Computed values

compound, space group, method, real relative permittivity (n² − k²) at 633 nm, imaginary part of the relative permittivity at 633 nm
TiFeNiGa, "F4̄3m, No. 216", r²SCAN, 7.6, 20